DFT results

HSE06 run on wurtzite GaN [P63mc], Be on Ga's site next to interstitial F, charge -1, spin 1/2, about Cs symmetry, nucleus: N with 4 Ga at 1.92 to 1.97 Å, 2.75 Å from the atom with the most spin, mean of 2 alike finished: ¹⁴N HFC principal value Aii (lowest in magnitude) = 1.56 MHz, principal component of A(¹⁴N) with the second-largest magnitude = 1.69 MHz, A(¹⁴N) principal value (largest in magnitude) = 5.22 MHz, core-polarization correction to the ¹⁴N Fermi-contact hyperfine coupling = -0.89 MHz
HSE06 run on α-Al2O3 [R-3c, #167], nitrogen-for-oxygen substitution neighboring a germanium-for-aluminum substitution, charge +1, spin 1/2, about C1 symmetry, nucleus: N with 1 Ge at 1.85 Å and 3 Al at 1.92 to 2.10 Å, part of the defect and with the most spin finished: ¹⁴N HFC principal value Aii (lowest in magnitude) = -15.7 MHz, principal component of A(¹⁴N) with the second-largest magnitude = -16.4 MHz, A(¹⁴N) principal value (largest in magnitude) = 100 MHz, core-polarization correction to the ¹⁴N Fermi-contact hyperfine coupling = -38.3 MHz
HSE06 run on 2H-AlN, interstitial hydrogen neighboring a calcium-for-aluminum substitution, charge +1, spin 1/2, about C1 symmetry, nucleus: N with 3 Al at 1.90 to 1.94 Å and 1 Ca at 2.24 Å, with the most spin finished: ¹⁴N HFC principal value Aii (lowest in magnitude) = -12.9 MHz, principal component of A(¹⁴N) with the second-largest magnitude = -13.0 MHz, A(¹⁴N) principal value (largest in magnitude) = 94.4 MHz, core-polarization correction to the ¹⁴N Fermi-contact hyperfine coupling = -35.5 MHz
HSE06 run on beta-Si3N4 [P6_3/m, #176], titanium-for-silicon substitution neighboring a magnesium-for-silicon substitution, charge -1, spin 1/2, about C1 symmetry, nucleus: N with 2 Si at 1.74 Å and 1 Mg at 2.02 Å, with the most spin finished: ¹⁴N HFC principal value Aii (lowest in magnitude) = -12.3 MHz, principal component of A(¹⁴N) with the second-largest magnitude = -12.4 MHz, A(¹⁴N) principal value (largest in magnitude) = 95.6 MHz, core-polarization correction to the ¹⁴N Fermi-contact hyperfine coupling = -35.4 MHz
HSE06 run on 3C-GaP, gallium vacancy neighboring a nitrogen-for-phosphorus substitution, charge -1, spin 1, about C3v symmetry, nucleus: N with 3 Ga at 1.91 Å, part of the defect, 4.12 Å from the atom with the most spin finished: ¹⁴N HFC principal value Aii (lowest in magnitude) = -0.39 MHz, principal component of A(¹⁴N) with the second-largest magnitude = -0.39 MHz, A(¹⁴N) principal value (largest in magnitude) = -0.41 MHz, core-polarization correction to the ¹⁴N Fermi-contact hyperfine coupling = -0.09 MHz
HSE06 run on cubic C [Fd-3m, #227], substitutional nitrogen neighboring substitutional germanium, charge 0, spin 1/2, about Cs symmetry, nucleus: N with 2 C at 1.43 Å and 1 Ge at 1.73 Å, part of the defect, 2.02 Å from the atom with the most spin finished: ¹⁴N HFC principal value Aii (lowest in magnitude) = 99.4 MHz, principal component of A(¹⁴N) with the second-largest magnitude = 99.9 MHz, A(¹⁴N) principal value (largest in magnitude) = 130 MHz, core-polarization correction to the ¹⁴N Fermi-contact hyperfine coupling = -8.49 MHz
HSE06 run on sinoite (Si2N2O), bismuth-for-silicon substitution, charge 0, spin 1/2, about C1 symmetry, nucleus: N with 2 Si at 1.68 Å and 1 Bi at 2.11 Å, 3.95 Å from the atom with the most spin finished: ¹⁴N HFC principal value Aii (lowest in magnitude) = 30.5 MHz, principal component of A(¹⁴N) with the second-largest magnitude = 30.7 MHz, A(¹⁴N) principal value (largest in magnitude) = 68.2 MHz, core-polarization correction to the ¹⁴N Fermi-contact hyperfine coupling = -12.0 MHz
HSE06 run on HfZrO4 [Pc, #7], nitrogen-for-oxygen substitution neighboring a carbon-for-oxygen substitution, polar orthorhombic phase, Hf and Zr in alternate (001) planes, charge 0, spin 1/2, on the O site with 2 Hf and 2 Zr at a mean 2.19 Å and the O site with 2 Hf and 2 Zr at a mean 2.19 Å, about C1 symmetry, nucleus: N with 1 C at 1.43 Å, 2 Zr at 2.15 to 2.17 Å and 2 Hf at 2.41 to 2.56 Å, part of the defect, 1.43 Å from the atom with the most spin finished: ¹⁴N HFC principal value Aii (lowest in magnitude) = -4.78 MHz, principal component of A(¹⁴N) with the second-largest magnitude = -4.92 MHz, A(¹⁴N) principal value (largest in magnitude) = 19.1 MHz, core-polarization correction to the ¹⁴N Fermi-contact hyperfine coupling = -7.48 MHz
HSE06 run on c-BN, vanadium-for-boron substitution, charge -1, spin 3/2, about C3v symmetry, nucleus: N with 3 B at 1.50 to 1.51 Å and 1 V at 1.86 Å, 1.86 Å from the atom with the most spin, mean of 3 alike finished: ¹⁴N HFC principal value Aii (lowest in magnitude) = -2.45 MHz, principal component of A(¹⁴N) with the second-largest magnitude = -3.00 MHz, A(¹⁴N) principal value (largest in magnitude) = -3.64 MHz, core-polarization correction to the ¹⁴N Fermi-contact hyperfine coupling = 0.25 MHz
HSE06 run on bixbyite In2O3 [Ia-3], Ga on In's site next to N on O's site, charge +3, spin 1, on the In site with 6 O at a mean 2.19 Å, about C1 symmetry, nucleus: N with 1 O at 1.25 Å and 1 Ga at 2.06 Å, part of the defect and with the most spin (remark: the ground state is unsure) finished: ¹⁴N HFC principal value Aii (lowest in magnitude) = -13.7 MHz, principal component of A(¹⁴N) with the second-largest magnitude = 28.6 MHz, A(¹⁴N) principal value (largest in magnitude) = 42.0 MHz, core-polarization correction to the ¹⁴N Fermi-contact hyperfine coupling = -31.2 MHz
HSE06 run on cubic Y2O3 [Ia-3], N on O's site next to Si on Y's site, charge +3, spin 1/2, on the Y site with 6 O at a mean 2.28 Å, about C1 symmetry, nucleus: N with 1 O at 1.38 Å, 1 Si at 1.81 Å and 1 Y at 2.48 Å, part of the defect and with the most spin finished: ¹⁴N HFC principal value Aii (lowest in magnitude) = -4.99 MHz, principal component of A(¹⁴N) with the second-largest magnitude = -6.88 MHz, A(¹⁴N) principal value (largest in magnitude) = 110 MHz, core-polarization correction to the ¹⁴N Fermi-contact hyperfine coupling = -38.5 MHz